zircon-type HfSiO<sub>4</sub>, H at an interstitial site adjacent to H at an interstitial site, charge 0, C2 symmetry, local vibrational mode: the 2nd highest of 2, mainly a rattling of the whole H2 molecule by r²SCAN → E<sub>kin</sub>(atom)/E<sub>kin</sub>(mode) for the other of the two H atoms in the defect 0.47, fractional contribution of one of the defect's two hydrogen atoms to the kinetic energy of the mode 0.46, angle of the mode eigenvector to the crystallographic c axis at the second of the defect's two hydrogen atoms 85 °
lanthanum-doped GaN, hexagonal BN-like polymorph with planarity enforced, 16.7% cation-site doping, ε<sub>xx</sub> = ε<sub>yy</sub> = -3% referred to the wurtzite phase's (0001) plane, one SQS realization, Ga<sub>40</sub>La<sub>8</sub>N<sub>48</sub> by r2SCAN+rVV10 (remark: not checked against measurements) → a lattice parameter 3.214 Å, lattice constant c 6.233 Å
the reaction SiH4* → SiH3* + H* on Ni/Si-terminated NiSi(111) precovered with 1.3 (Cp) per nm², 1.54 nm² cell by harmonic transition-state theory on optB88-vdW//rev-vdW-DF2 (remark: the same calculation in rev-vdW-DF2 missed its lab check on clean surfaces' barriers; the barrier may be too low, as DFT didn't follow the whole path) → log10 k<sub>b</sub> (s⁻¹ per site, unit coverages) at 300 °C -0.8, log10 γ (reaction probability per gas-phase collision with the surface, no blocking by the layer, 300 °C) -2.3
XeF<sub>2</sub>(ads) on TiN(111) with NH termination, one NH on every next nitrogen lattice site, coverage 1.08 per nm², reacted: split into Xe (unbound) and 2 × F (on Ti), 2 Xe-F bonds opened by r2SCAN+rVV10 (remark: an idealized termination) → Bader net charge of the original adsorbate -1.39 e, ΔΦ 1.46 eV
reaction Al(CH3CH(CH2)CH3)2(CH3)* → Al(CH3CH(CH2)CH3)(CH3)* + CH3CH(CH2)CH3* on Al-terminated γ-TiAl(110) by r2SCAN+rVV10//rev-vdW-DF2 (remark: this method puts whole depositions too far uphill; the slab's lower magnetic state isn't used) → reaction energy for separately adsorbed reactants and products -0.11 eV
Si–H bond cleavage in Si(OH)<sub>2</sub>F-H by H2O in aqueous solution, in neat water with 3 additional explicit waters, associative route by DLPNO-CCSD(T)/CBS//B3LYP-D4 plus ωB97M-V/SMD solvation (remark: this method missed its lab check; the change with temperature is unreliable) → log10 of the Eyring rate constant per bond (s⁻¹) in pure water at 80 °C -2.4, log10 of the Eyring rate constant per bond (s⁻¹) in pure water at 160 °C -1.1
bare Pt(111), reaction MoCl5 → MoCl4* + Cl* at a full inhibitor layer of bis(dimethylamino)dimethylsilane (bound by SiMe2(NMe2)2 → SiC6H17N2* + ½ H2; 1.2 per nm²), less one molecule per cell,, 1.67 nm² cell by optB88-vdW//r2SCAN+rVV10 (remark: not checked against measurements) → transition-state level, with the zero of energy at the separated reactants -2.72 eV, E<sub>TS</sub>(inhibited) − E<sub>TS</sub>(uninhibited), each at its best site -0.37 eV, reaction energy from the separated reactants to the adsorbed products -2.87 eV
amorphous In-Ga-Zn oxide (In:Ga:Zn = 2:2:1), O atom (bonded to 3 In and 1 Ga at 1.87 to 2.44 Å), defect-free, quenched sample 4 by HSE06 on r2SCAN geometries (remark: such values missed their lab check; a learned potential made the glass) → NQCC C_Q for ¹⁷O 2.77 MHz